Relaxed structures from a DFT study of these cases:
- an O vacancy with added H near the interface of orthorhombic Hf0.5Zr0.5O2(100) on amorphous Al2O3
- an O vacancy near the interface of orthorhombic Hf0.5Zr0.5O2(100) on amorphous Al2O3

They can include metastable forms and reference structures, such as a clean host or a free molecule. Learned potentials proposed many of the starting structures, and made any amorphous part.

A periodic cell (Al54HHf25O180Zr25, charge +3), relaxed in r2SCAN:
285
Lattice="11.3069 0 0 0.0483 11.343 0 0 0 24.4208" pbc="T T T"
O 7.121 3.953 0.048
O 6.222 1.576 0.095
O 3.627 8.185 0.112
O 7.482 8.744 0.145
O 4.505 10.771 0.106
O 1.399 3.409 0.177
O 4.706 4.48 0.238
O 8.623 6.136 0.153
O 10.083 10.094 0.374
O 9.008 2.177 0.495
O 11.136 6.458 0.52
O 1.831 10.98 0.535
Zr 6.455 11.061 0.915
Zr 4.152 6.385 1.048
Zr 1.933 1.645 1.134
Zr 8.882 4.259 1.13
Zr 11.113 8.338 1.214
Hf 5.559 3.023 1.45
Hf 1.086 5.072 1.404
Hf 9.899 0.622 1.532
Hf 7.552 7.222 1.498
Hf 3.27 9.728 1.462
O 3.805 1.806 1.828
O 8.194 10.955 1.983
O 10.666 4.042 2.077
O 1.568 8.585 2.061
O 5.934 6.189 2.256
O 9.46 7.919 2.412
O 0.435 1.133 2.499
O 2.81 5.631 2.528
O 5.109 10.203 2.492
O 7.329 3.403 2.555
O 6.088 1.204 2.703
O 3.894 7.986 2.733
O 1.656 3.383 2.785
O 8.387 5.67 2.79
O 10.617 10.254 2.841
O 0.397 6.397 3.106
O 7.121 8.541 3.119
O 2.671 10.927 3.144
O 9.424 1.754 3.218
O 4.898 3.931 3.217
Zr 4.38 0.629 3.712
Zr 8.828 9.669 3.679
Zr 11.166 2.892 3.761
Zr 6.614 5.111 3.841
Zr 2.139 7.426 3.761
Hf 7.582 1.824 4.047
Hf 9.909 6.37 4.04
Hf 3.092 4.074 4.093
Hf 5.352 8.656 4.085
Hf 0.827 10.899 4.081
O 0.984 8.864 4.65
O 7.741 11.108 4.64
O 3.218 2.021 4.662
O 10.027 4.348 4.658
O 5.498 6.612 4.755
O 0.196 1.284 5.145
O 2.451 5.817 5.132
O 9.254 8.092 5.086
O 6.965 3.506 5.178
O 4.712 10.379 5.168
O 5.828 1.274 5.37
O 1.333 3.558 5.409
O 8.082 5.819 5.386
O 3.554 8.133 5.364
O 10.388 10.382 5.413
O 8.895 2.026 5.813
O 4.4 4.296 5.847
O 11.166 6.564 5.81
O 6.671 8.855 5.808
O 2.099 11.073 5.873
Zr 1.975 1.792 6.394
Zr 8.792 4.069 6.366
Zr 4.213 6.362 6.351
Zr 11.064 8.64 6.357
Zr 6.55 10.88 6.39
Hf 10.04 0.633 6.695
Hf 5.523 2.839 6.704
Hf 0.987 5.142 6.715
Hf 7.873 7.438 6.662
Hf 3.285 9.702 6.745
O 3.824 1.656 7.331
O 10.617 3.993 7.303
O 8.391 10.848 7.294
O 1.539 8.598 7.36
O 6.047 6.576 7.457
O 7.288 3.384 7.737
O 2.753 5.63 7.732
O 0.503 1.111 7.778
O 9.629 7.929 7.767
O 3.847 7.899 7.907
O 5.094 10.127 7.894
O 6.186 1.118 8.033
O 8.464 5.667 7.955
O 10.753 10.187 8.01
O 1.66 3.368 8.058
O 7.353 8.559 8.393
O 9.446 1.775 8.472
O 4.937 3.947 8.462
O 0.395 6.278 8.499
O 2.746 10.78 8.57
Zr 4.41 0.587 9.021
Zr 11.131 2.897 9.042
Zr 6.696 5.048 8.984
Zr 2.124 7.373 8.997
Hf 5.534 8.14 9.025
Zr 8.968 9.73 8.993
Hf 3.136 4.03 9.342
Hf 0.847 10.89 9.322
Hf 7.654 1.843 9.386
Hf 9.874 6.383 9.352
O 5.37 6.315 9.869
O 7.817 11.165 9.944
O 3.258 1.985 9.965
O 10.045 4.367 10.005
O 1.183 8.865 10.198
O 0.164 1.249 10.348
O 7.062 3.56 10.338
O 2.469 5.738 10.261
O 9.239 8.14 10.438
O 8.05 5.884 10.53
O 3.681 8.055 10.523
O 10.372 10.426 10.584
O 5.831 1.311 10.717
O 1.311 3.532 10.713
O 6.547 8.868 10.864
H 5.1 9.546 10.961
O 4.631 10.413 11.097
O 8.889 2.004 11.179
O 11.081 6.63 11.198
O 2.019 11.05 11.179
O 4.349 4.162 11.273
Zr 1.899 1.675 11.538
Zr 4.115 6.25 11.626
Zr 6.74 10.884 11.632
Zr 8.619 4.148 11.672
Zr 10.929 8.751 11.686
Hf 0.799 5.086 11.914
Hf 7.785 7.408 11.929
Hf 2.887 9.384 11.862
Hf 10.106 0.672 12.16
Hf 5.281 2.664 12.242
O 5.921 6.694 12.372
O 10.443 4.138 12.677
O 2.359 5.996 12.733
O 8.547 10.702 12.677
O 3.41 1.936 12.839
O 1.353 8.439 12.89
O 0.435 1.677 12.968
O 7.08 3.263 12.973
O 8.254 5.732 13.108
O 11.174 10.368 13.087
O 5.988 0.615 13.23
O 9.514 8.087 13.176
O 3.882 7.839 13.276
O 7.093 8.59 13.568
O 2.972 10.295 13.798
O 9.465 1.948 13.905
O 1.366 3.936 13.883
Al 5.585 7.634 13.931
Al 10.983 2.999 13.982
Al 2.102 7.15 14.109
Al 8.608 9.535 14.072
Al 2.863 2.919 14.221
O 4.415 3.767 14.174
Al 1.217 9.923 14.234
Al 7.944 2.664 14.376
O 0.296 6.409 14.54
Al 7.685 5.648 14.782
O 5.927 6.051 14.837
Al 10.139 7.371 14.775
Al 6.325 0.284 14.914
Al 4 9.884 15.213
Al 4.455 5.123 15.254
O 2.779 5.84 15.317
O 1.717 8.453 15.326
O 7.734 10.529 15.282
O 8.139 4.077 15.421
Al 0.966 4.972 15.439
O 5.188 8.529 15.447
O 10.056 9.082 15.368
O 6.952 1.785 15.476
O 2.204 2.196 15.577
O 10.818 3.865 15.619
O 0.798 10.998 15.635
O 8.822 6.657 15.705
O 4.948 11.286 15.821
Al 1.587 0.974 16.562
Al 10.989 10.013 16.588
Al 9.388 3.926 16.718
O 3.126 9.981 16.712
O 4.399 4.86 16.994
Al 6.057 8.148 17.02
Al 8.166 10.293 16.986
Al 2.16 8.616 17.06
Al 7.301 1.984 17.184
O 1.182 5.256 17.239
O 9.047 2.283 17.326
O 7.802 8.617 17.319
O 6.589 6.457 17.433
O 9.761 10.893 17.427
Al 2.921 5.659 17.575
Al 4.284 11.07 17.569
O 7.217 0.287 17.729
Al 8.506 6.887 17.707
O 0.387 1.355 17.802
O 3.132 7.382 17.79
O 0.654 9.186 17.816
O 2.779 0.778 17.871
O 6.418 3.225 17.873
Al 5.907 4.854 17.939
O 5.312 9.449 17.916
O 8.967 5.082 17.977
O 10.294 7.168 18.249
Al 10.03 1.137 18.341
Al 0.195 5.886 18.595
O 5.029 0.297 19.064
Al 1.604 1.137 19.205
Al 11.304 8.359 19.313
O 3.101 5.379 19.366
Al 6.875 0.137 19.461
O 1.208 7.047 19.454
Al 4.999 9.259 19.619
O 5.827 4.949 19.694
O 7.962 6.82 19.711
O 10.194 2.192 19.815
O 1.662 2.894 19.751
O 10.837 4.789 19.79
Al 3.055 7.277 19.809
O 3.209 9.237 19.843
O 8.836 0.24 19.886
O 4.989 7.518 19.88
Al 9.026 5.163 19.97
O 0.505 11.209 19.988
O 9.787 8.931 20.139
O 4.441 2.841 20.343
O 8.087 3.741 20.323
Al 3.052 3.896 20.277
O 6.455 10.029 20.346
O 6.827 1.643 20.37
Al 0.084 3.265 20.442
Al 6.285 6.472 20.354
O 2.72 0.579 20.536
Al 4.397 1.096 20.487
Al 6.254 3.388 20.493
Al 8.601 2.037 20.64
Al 10.242 10.61 20.665
Al 2.033 10.265 20.758
O 0.795 8.96 20.97
Al 8.885 7.717 21.153
O 9.295 6.016 21.577
O 3.015 7.199 21.804
O 4.997 0.299 21.974
O 2.527 4.308 21.963
O 0.228 2.783 22.139
O 6.395 6.266 22.091
O 7.729 8.717 22.064
Al 6.325 10.305 22.1
O 6.212 3.516 22.296
O 8.741 2.074 22.407
O 0.459 6.357 22.438
Al 0.27 8.115 22.407
O 2.767 10.117 22.428
O 10.268 10.597 22.412
O 5.283 8.911 22.549
Al 2.122 5.914 22.649
Al 3.579 8.573 22.807
Al 1.805 2.988 22.931
O 9.866 8.008 22.91
Al 3.646 0.142 23.129
Al 6.568 7.795 23.123
Al 10.054 6.014 23.291
O 2.752 1.613 23.413
Al 7.282 2.485 23.382
Al 10.197 2.474 23.418
Al 6.055 4.979 23.41
Al 8.851 9.602 23.405
O 7.445 10.896 23.367
O 10.04 4.236 23.774
O 0.821 8.948 23.822
Al 0.258 10.689 23.807
O 11.172 1.103 24.228
O 2.423 5.848 24.377
O 5.938 6.687 24.356

A periodic cell (Al54HHf25O180Zr25, charge +3), relaxed in r2SCAN:
285
Lattice="11.3069 0 0 0.0483 11.343 0 0 0 24.4208" pbc="T T T"
O 6.209 1.582 0.103
O 7.104 3.965 0.076
O 8.61 6.143 0.15
O 3.616 8.188 0.107
O 7.479 8.738 0.132
O 4.491 10.768 0.101
O 1.39 3.415 0.18
O 4.687 4.482 0.227
O 10.069 10.103 0.367
O 8.957 2.18 0.47
O 11.119 6.464 0.521
O 1.814 10.991 0.528
Zr 6.432 11.072 0.925
Zr 4.137 6.387 1.043
Zr 1.911 1.652 1.14
Zr 8.866 4.274 1.135
Zr 11.093 8.346 1.214
Hf 1.067 5.077 1.411
Hf 9.869 0.629 1.53
Hf 5.542 3.035 1.451
Hf 7.534 7.228 1.493
Hf 3.248 9.73 1.456
O 3.788 1.812 1.819
O 8.174 10.949 1.976
O 10.648 4.03 2.067
O 1.544 8.589 2.061
O 5.923 6.177 2.231
O 9.44 7.927 2.416
O 0.407 1.137 2.497
O 2.792 5.637 2.527
O 5.087 10.207 2.479
O 7.311 3.41 2.569
O 6.07 1.208 2.702
O 3.865 7.994 2.726
O 1.631 3.388 2.783
O 8.368 5.678 2.786
O 10.593 10.259 2.828
O 0.371 6.39 3.113
O 7.097 8.537 3.124
O 2.643 10.934 3.129
O 9.39 1.755 3.214
O 4.878 3.933 3.221
Zr 4.353 0.641 3.701
Zr 8.811 9.667 3.68
Zr 11.139 2.897 3.764
Zr 6.591 5.126 3.842
Zr 2.113 7.423 3.766
Hf 7.551 1.846 4.054
Hf 3.068 4.083 4.092
Hf 9.872 6.379 4.054
Hf 5.32 8.657 4.072
Hf 0.799 10.903 4.069
O 3.174 2.016 4.639
O 0.942 8.864 4.643
O 7.703 11.109 4.629
O 9.991 4.345 4.657
O 5.436 6.611 4.699
O 0.153 1.281 5.135
O 2.412 5.819 5.13
O 9.21 8.101 5.099
O 4.684 10.39 5.136
O 6.934 3.534 5.192
O 5.796 1.305 5.373
O 1.299 3.555 5.399
O 8.083 5.843 5.384
O 3.54 8.129 5.369
O 10.347 10.381 5.393
O 8.843 2.026 5.822
O 11.119 6.568 5.82
O 6.604 8.843 5.837
O 4.335 4.28 5.851
O 2.07 11.077 5.852
Zr 11.011 8.635 6.35
Zr 1.956 1.794 6.38
Zr 8.748 4.088 6.384
Zr 4.228 6.354 6.373
Zr 6.518 10.901 6.36
Hf 9.999 0.626 6.679
Hf 5.5 2.875 6.724
Hf 0.961 5.145 6.693
Hf 7.764 7.419 6.702
Hf 3.25 9.698 6.705
O 3.789 1.701 7.327
O 10.585 3.98 7.291
O 6.082 6.275 7.265
O 1.535 8.563 7.295
O 8.341 10.811 7.293
O 2.724 5.65 7.719
O 0.467 1.106 7.751
O 7.267 3.401 7.762
O 9.531 7.951 7.786
O 5.044 10.193 7.82
O 6.153 1.138 8.042
O 1.626 3.375 8.038
O 8.455 5.673 8.002
O 3.896 7.936 7.963
O 10.7 10.189 7.979
O 9.416 1.755 8.471
O 4.912 3.99 8.497
O 0.367 6.26 8.48
O 7.176 8.525 8.519
O 2.706 10.785 8.543
Zr 4.386 0.595 9.033
Zr 11.105 2.88 9.017
Zr 6.635 5.161 9.008
Zr 2.091 7.377 8.97
Zr 8.925 9.702 8.993
Hf 3.092 4.032 9.31
Hf 5.329 8.593 9.271
Hf 0.813 10.856 9.273
Hf 7.616 1.874 9.358
Hf 9.87 6.381 9.358
O 5.388 6.569 9.827
O 7.737 11.132 9.919
O 3.25 2.003 9.968
O 10.043 4.345 9.99
O 0.95 8.823 9.955
O 0.171 1.22 10.329
O 7.056 3.585 10.329
O 2.464 5.731 10.255
O 9.254 8.133 10.471
O 8.09 5.857 10.586
O 3.513 8.071 10.584
O 4.771 10.32 10.636
O 10.322 10.443 10.593
O 5.806 1.365 10.749
O 1.315 3.518 10.707
O 6.648 8.802 11.144
O 8.873 1.969 11.161
O 11.101 6.621 11.221
O 2.039 10.964 11.182
O 4.4 4.247 11.25
Zr 1.872 1.639 11.501
Zr 8.647 4.075 11.649
Zr 4.141 6.299 11.584
Zr 11.036 8.776 11.641
Zr 6.67 10.946 11.609
H 6.021 8.25 11.683
Hf 0.857 5.095 11.904
Hf 8.024 7.295 12.043
Hf 3.2 9.541 11.956
Hf 10.086 0.641 12.165
Hf 5.262 2.746 12.226
O 5.989 6.753 12.36
O 10.492 4.129 12.635
O 2.421 6.049 12.722
O 8.51 10.694 12.691
O 3.401 1.958 12.788
O 1.525 8.553 12.798
O 0.447 1.668 12.96
O 7.08 3.221 12.973
O 11.189 10.372 13.096
O 8.325 5.639 13.169
O 9.655 8.074 13.19
O 5.893 0.49 13.254
O 4.021 7.925 13.266
O 7.265 8.403 13.727
O 9.478 1.973 13.885
O 1.396 3.961 13.857
O 3.081 10.378 13.863
Al 11.007 3.012 13.957
Al 5.678 7.593 13.997
Al 2.139 7.184 14.083
Al 8.664 9.529 14.09
Al 2.865 2.915 14.188
O 4.424 3.756 14.152
Al 1.287 9.965 14.195
Al 7.961 2.671 14.382
O 0.364 6.443 14.533
Al 7.733 5.639 14.841
O 5.961 5.994 14.835
Al 10.202 7.382 14.81
Al 6.349 0.251 14.929
Al 4.471 5.101 15.253
O 2.82 5.859 15.291
O 1.786 8.492 15.286
Al 4.059 9.864 15.28
O 7.766 10.513 15.294
Al 1.011 4.985 15.425
O 10.085 9.089 15.39
O 6.978 1.76 15.456
O 8.157 4.058 15.456
O 5.238 8.503 15.49
O 2.214 2.221 15.562
O 10.849 3.884 15.597
O 0.847 11.01 15.621
O 8.9 6.632 15.735
O 4.996 11.27 15.875
Al 1.615 0.997 16.556
Al 11.033 10.034 16.58
Al 9.433 3.917 16.725
O 3.161 9.97 16.757
O 4.417 4.849 16.994
Al 8.204 10.281 16.998
Al 6.099 8.141 17.066
Al 2.186 8.604 17.053
Al 7.335 1.971 17.167
O 1.216 5.261 17.231
O 9.083 2.271 17.317
O 7.842 8.606 17.344
O 6.63 6.437 17.422
O 9.799 10.894 17.428
Al 2.952 5.652 17.592
Al 4.31 11.078 17.599
O 7.253 0.28 17.73
Al 8.549 6.875 17.722
O 0.411 1.361 17.795
O 6.444 3.214 17.837
O 3.159 7.375 17.786
O 0.679 9.173 17.798
O 2.805 0.796 17.862
Al 5.935 4.836 17.933
O 5.351 9.449 17.948
O 9.015 5.069 17.988
Al 10.057 1.132 18.348
O 10.328 7.163 18.255
Al 0.227 5.881 18.598
O 5.057 0.328 19.067
Al 1.626 1.139 19.2
Al 11.327 8.358 19.311
O 3.125 5.376 19.376
Al 6.893 0.145 19.46
O 1.238 7.05 19.451
Al 5.027 9.242 19.645
O 5.856 4.931 19.686
O 7.986 6.812 19.706
O 10.217 2.198 19.812
O 1.685 2.893 19.755
O 10.872 4.794 19.802
Al 3.077 7.274 19.821
O 8.862 0.244 19.879
O 5.016 7.499 19.877
O 3.237 9.229 19.858
Al 9.057 5.159 19.978
O 0.522 11.206 19.974
O 9.805 8.929 20.134
O 8.111 3.743 20.327
Al 3.07 3.897 20.291
O 6.851 1.647 20.373
O 4.462 2.848 20.369
Al 0.107 3.265 20.447
Al 6.312 6.454 20.353
O 6.467 10.046 20.357
O 2.739 0.573 20.523
Al 4.415 1.103 20.495
Al 6.281 3.386 20.523
Al 8.623 2.038 20.641
Al 10.259 10.607 20.661
Al 2.049 10.264 20.756
O 0.808 8.961 20.966
Al 8.9 7.72 21.155
O 9.309 6.019 21.579
O 3.029 7.198 21.805
O 4.998 0.306 21.982
O 2.532 4.317 21.968
O 0.238 2.791 22.144
O 6.411 6.257 22.087
O 7.733 8.716 22.056
Al 6.325 10.319 22.109
O 6.25 3.51 22.318
O 8.76 2.071 22.402
O 0.462 6.369 22.438
Al 0.271 8.127 22.41
O 2.769 10.122 22.427
O 10.28 10.601 22.406
O 5.287 8.913 22.535
Al 2.122 5.923 22.652
Al 3.585 8.579 22.806
Al 1.811 3.001 22.94
O 9.867 8.015 22.908
Al 3.64 0.15 23.13
Al 6.57 7.793 23.113
Al 10.055 6.021 23.297
O 2.745 1.618 23.412
Al 7.327 2.479 23.429
Al 10.201 2.485 23.416
Al 6.054 4.978 23.415
Al 8.843 9.606 23.404
O 7.446 10.902 23.372
O 10.032 4.242 23.778
O 0.815 8.958 23.828
Al 0.249 10.7 23.811
O 11.152 1.116 24.238
O 5.918 6.694 24.34
O 2.406 5.852 24.381

A periodic cell (Al54HHf25O180Zr25, charge +3), relaxed in r2SCAN:
285
Lattice="11.3069 0 0 0.0483 11.343 0 0 0 24.4208" pbc="T T T"
O 7.122 3.956 0.036
O 6.222 1.582 0.086
O 3.626 8.19 0.109
O 7.484 8.748 0.142
O 4.507 10.774 0.104
O 1.398 3.414 0.171
O 4.706 4.486 0.231
O 8.621 6.141 0.151
O 10.084 10.098 0.372
O 9.018 2.184 0.5
O 11.136 6.464 0.517
O 1.834 10.985 0.53
Zr 6.456 11.069 0.91
Zr 4.152 6.391 1.043
Zr 1.933 1.651 1.129
Zr 8.879 4.264 1.125
Zr 11.114 8.342 1.214
Hf 5.56 3.03 1.442
Hf 1.086 5.078 1.399
Hf 9.901 0.625 1.528
Hf 7.552 7.229 1.495
Hf 3.271 9.733 1.46
O 3.806 1.812 1.821
O 8.195 10.96 1.98
O 10.664 4.053 2.073
O 1.568 8.593 2.06
O 5.934 6.193 2.249
O 9.457 7.927 2.41
O 0.436 1.139 2.495
O 7.328 3.411 2.55
O 2.809 5.641 2.524
O 5.109 10.213 2.492
O 6.091 1.211 2.691
O 3.894 7.994 2.732
O 1.655 3.393 2.776
O 8.385 5.677 2.788
O 10.618 10.258 2.839
O 0.395 6.407 3.102
O 7.119 8.547 3.119
O 2.671 10.933 3.141
O 9.424 1.758 3.217
O 4.898 3.936 3.212
Zr 4.378 0.644 3.704
Zr 8.828 9.673 3.676
Zr 11.164 2.903 3.751
Zr 6.61 5.124 3.836
Zr 2.137 7.433 3.761
Hf 7.582 1.833 4.038
Hf 9.905 6.379 4.039
Hf 3.092 4.087 4.086
Hf 5.349 8.67 4.082
Hf 0.828 10.904 4.078
O 3.202 2.031 4.645
O 0.981 8.87 4.65
O 7.738 11.116 4.635
O 10.023 4.354 4.655
O 5.498 6.628 4.745
O 0.19 1.292 5.139
O 2.449 5.827 5.131
O 9.247 8.1 5.085
O 6.973 3.519 5.175
O 4.71 10.394 5.172
O 5.823 1.295 5.35
O 1.321 3.572 5.395
O 8.084 5.827 5.383
O 3.556 8.143 5.365
O 10.384 10.389 5.409
O 8.886 2.03 5.816
O 4.405 4.314 5.833
O 11.162 6.573 5.808
O 6.657 8.864 5.816
O 2.098 11.083 5.868
Zr 1.95 1.806 6.373
Zr 8.794 4.082 6.368
Zr 4.229 6.377 6.356
Zr 11.054 8.647 6.356
Zr 6.551 10.895 6.379
Hf 10.028 0.635 6.694
Hf 5.547 2.87 6.682
Hf 0.989 5.154 6.708
Hf 7.851 7.439 6.669
Hf 3.291 9.71 6.741
O 3.825 1.697 7.281
O 10.616 4.002 7.302
O 8.387 10.839 7.29
O 6.051 6.531 7.439
O 1.54 8.616 7.355
O 2.755 5.647 7.727
O 0.495 1.118 7.77
O 7.294 3.406 7.751
O 9.618 7.933 7.763
O 3.862 7.922 7.918
O 5.096 10.161 7.92
O 6.199 1.147 7.989
O 1.655 3.384 8.041
O 8.464 5.672 7.959
O 10.747 10.189 8.008
O 7.335 8.545 8.406
O 9.434 1.774 8.474
O 4.929 3.944 8.456
O 0.397 6.292 8.494
O 2.75 10.806 8.555
Zr 4.388 0.669 8.931
Zr 11.128 2.897 9.033
Zr 6.684 5.061 8.986
Zr 2.13 7.395 8.985
Zr 8.959 9.723 8.992
Hf 5.518 8.204 9.109
Hf 3.125 4.063 9.33
Hf 9.875 6.38 9.346
Hf 0.849 10.881 9.318
Hf 7.645 1.831 9.394
O 3.224 2.017 9.922
O 5.356 6.337 9.863
O 7.807 11.159 9.935
O 10.025 4.357 9.996
O 1.173 8.857 10.198
O 0.171 1.24 10.337
O 2.479 5.78 10.255
O 6.984 3.529 10.38
O 9.239 8.129 10.435
O 8.034 5.87 10.529
O 3.719 8.127 10.526
O 10.371 10.421 10.58
O 5.758 1.229 10.67
O 1.302 3.55 10.701
O 6.564 8.889 10.863
O 8.881 2.003 11.174
O 11.068 6.615 11.203
O 2.076 11.044 11.15
O 4.334 4.179 11.262
Zr 1.903 1.672 11.513
Zr 4.109 6.251 11.628
Zr 6.743 10.799 11.637
Zr 8.618 4.148 11.671
Zr 10.924 8.743 11.687
O 4.634 10.455 11.807
Hf 0.785 5.079 11.928
Hf 7.784 7.407 11.927
Hf 2.885 9.343 11.898
Hf 10.101 0.66 12.155
Hf 5.35 2.682 12.169
O 5.915 6.706 12.366
H 4.403 11.22 12.366
O 10.434 4.122 12.686
O 2.352 5.978 12.732
O 8.557 10.676 12.674
O 3.463 1.902 12.783
O 0.439 1.666 12.946
O 1.333 8.417 12.915
O 7.102 3.297 12.982
O 8.259 5.739 13.102
O 11.18 10.364 13.077
O 6.086 0.706 13.223
O 9.517 8.079 13.178
O 3.855 7.795 13.311
O 7.095 8.586 13.569
O 9.468 1.924 13.905
O 1.38 3.902 13.875
Al 5.58 7.63 13.931
O 2.924 10.282 13.851
Al 10.991 2.974 13.979
O 4.425 3.756 14.145
Al 2.104 7.13 14.121
Al 8.612 9.524 14.081
Al 2.894 2.879 14.184
Al 1.189 9.897 14.257
Al 7.948 2.65 14.376
O 0.295 6.375 14.53
Al 7.69 5.639 14.776
O 5.93 6.041 14.828
Al 10.147 7.355 14.77
Al 6.337 0.304 14.907
Al 4.461 5.102 15.24
Al 3.993 9.872 15.223
O 2.778 5.812 15.322
O 7.739 10.534 15.28
O 8.158 4.071 15.415
Al 0.978 4.946 15.434
O 1.695 8.421 15.352
O 5.186 8.52 15.448
O 10.064 9.069 15.367
O 6.955 1.797 15.499
O 2.237 2.125 15.526
O 10.834 3.835 15.618
O 0.778 10.98 15.649
O 8.826 6.649 15.701
O 4.954 11.277 15.801
Al 1.593 0.953 16.553
Al 10.981 9.995 16.605
Al 9.401 3.918 16.714
O 3.125 9.976 16.723
O 4.408 4.847 16.984
Al 6.06 8.143 17.017
Al 8.159 10.294 16.987
Al 2.158 8.61 17.073
Al 7.307 1.987 17.202
O 1.184 5.243 17.236
O 9.055 2.28 17.332
O 7.806 8.614 17.311
O 6.594 6.453 17.429
O 9.757 10.885 17.435
Al 2.927 5.65 17.559
Al 4.291 11.072 17.563
O 7.217 0.287 17.734
Al 8.512 6.881 17.699
O 0.395 1.354 17.793
O 3.138 7.373 17.787
O 0.656 9.185 17.833
O 2.787 0.782 17.866
O 6.424 3.222 17.904
Al 5.909 4.853 17.939
O 5.32 9.451 17.909
O 8.976 5.077 17.97
O 10.299 7.164 18.248
Al 10.041 1.133 18.339
Al 0.201 5.88 18.591
O 5.031 0.289 19.065
Al 1.609 1.137 19.198
Al 11.307 8.35 19.32
O 3.108 5.374 19.354
Al 6.88 0.134 19.466
O 1.213 7.04 19.453
Al 5 9.264 19.613
O 1.663 2.892 19.749
O 5.826 4.955 19.693
O 7.966 6.818 19.706
O 10.199 2.186 19.815
O 10.84 4.786 19.788
Al 3.062 7.271 19.801
O 3.209 9.235 19.836
O 8.835 0.238 19.892
O 4.993 7.521 19.874
Al 9.03 5.162 19.967
O 0.506 11.209 19.983
O 9.79 8.928 20.139
O 4.443 2.839 20.332
O 8.091 3.739 20.318
Al 3.054 3.895 20.27
O 6.456 10.026 20.346
O 6.829 1.641 20.373
Al 0.086 3.263 20.44
Al 6.289 6.477 20.35
O 2.721 0.577 20.531
Al 4.398 1.095 20.483
Al 6.256 3.388 20.475
Al 8.604 2.035 20.64
Al 10.244 10.608 20.663
Al 2.034 10.264 20.752
O 0.797 8.959 20.969
Al 8.886 7.717 21.151
O 9.298 6.017 21.574
O 3.022 7.197 21.799
O 4.996 0.301 21.972
O 2.528 4.309 21.956
O 0.227 2.786 22.138
O 6.401 6.272 22.086
O 7.732 8.72 22.062
Al 6.324 10.307 22.099
O 6.207 3.524 22.282
O 8.739 2.078 22.407
O 0.461 6.359 22.436
Al 0.271 8.117 22.408
O 2.769 10.117 22.423
O 10.271 10.597 22.409
O 5.285 8.913 22.549
Al 2.124 5.915 22.643
Al 3.581 8.573 22.803
Al 1.805 2.991 22.926
O 9.867 8.009 22.909
Al 3.645 0.142 23.127
Al 6.57 7.798 23.12
Al 10.055 6.018 23.288
O 2.753 1.615 23.408
Al 7.27 2.492 23.364
Al 10.196 2.479 23.419
Al 6.055 4.985 23.401
Al 8.852 9.605 23.402
O 7.446 10.899 23.364
O 10.041 4.241 23.772
O 0.823 8.951 23.823
Al 0.259 10.692 23.804
O 11.174 1.105 24.224
O 2.424 5.851 24.372
O 5.937 6.692 24.35
